Calculated properties

GGA-PBEsol gives Al5InN6 [P4/mmm] an atomic volume of 9.2 Å³ per atom. PET-OMAD-S (machine-learned potential) gives GeAl [Cmmm] an atomic volume of 17.5 Å³ per atom. PET-OMat-S (machine-learned potential) gives TaVNbCN<sub>2</sub> [Amm2] (+1.5% biaxial strain in the (010) plane) an atomic volume of 11.2 Å³ per atom. DFT-LDA gives InBNSb [Cm] an atomic volume of 17.5 Å³ per atom.